Computed values

A complex of a Hf atom occupying an Al lattice site and a Zr atom occupying an Al lattice site (HfAl–ZrAl) in α-alumina [R-3c] (most stable geometry for each charge state) was studied in r²SCAN (remark: the supercell may bias an open shell's anisotropy; not checked against measurements), where its lowest eigenvalue of the elastic dipole tensor in charge state +1, with the Fermi level at the VBM (positive for lattice expansion) equals 32.2 eV, its median eigenvalue of P_ij for q = +1 and E_F = E_v (positive = lattice expansion) equals 36.3 eV and its largest principal value of the elastic dipole tensor in charge state +1 with the Fermi level at the VBM (positive for lattice expansion) equals 36.3 eV.
Within r²SCAN, a complex of a C atom occupying a Si lattice site and a Ga atom occupying a Si lattice site (CSi–GaSi) in alpha-quartz silica (most stable geometry for each charge state) (remark: not checked against measurements) is found to have a lowest eigenvalue of the elastic dipole tensor in charge state -1, with the Fermi level at the VBM (positive for lattice expansion) of -6.6 eV, a median eigenvalue of P_ij for q = -1 and E_F = E_v (positive = lattice expansion) of -5.0 eV and a largest principal value of the elastic dipole tensor in charge state -1 with the Fermi level at the VBM (positive for lattice expansion) of 0.5 eV.